[r²SCAN+SOC] InPd4BiSb2 (Imm2) (remark: doubtful: it includes the strain energy of another functional's geometry): InPd4Sb3–InPd4Bi3 mixing energy (Imm2 endmembers as reference) = 7.955 meV per atom